r²SCAN run on VMgAsO₆ in Cm, monoclinic finished: shortest distance from As to its first shell of neighbours = 1.651 Å, longest distance from As to its first shell of neighbours = 1.868 Å
GGA-PBEsol run on ordered Sr₀.₅Ca₀.₅Ni₂As₂ in C2/m, monoclinic finished: shortest distance from As to its first shell of neighbours = 2.321 Å, longest distance from As to its first shell of neighbours = 2.672 Å
GGA-PBEsol run on ordered GaP₀.₂₅As₀.₇₅ in Pc, monoclinic finished: shortest distance from As to its first shell of neighbours = 2.429 Å, longest distance from As to its first shell of neighbours = 2.463 Å
GGA-PBE run on copper(II) pyroarsenate in C2, monoclinic (remark: not the ground state) finished: shortest distance from As to its first shell of neighbours = 1.682 Å, longest distance from As to its first shell of neighbours = 1.766 Å
GGA-PBEsol run on In5N2As3 in C2 finished: shortest distance from As to its first shell of neighbours = 2.606 Å, longest distance from As to its first shell of neighbours = 2.644 Å
GGA-PBEsol run on CoMnAs₄ in P2/m, monoclinic finished: shortest distance from As to its first shell of neighbours = 2.354 Å, longest distance from As to its first shell of neighbours = 2.517 Å
GGA-PBE run on Zn₂As₃I in C2/c, monoclinic finished: shortest distance from As to its first shell of neighbours = 2.455 Å, longest distance from As to its first shell of neighbours = 2.560 Å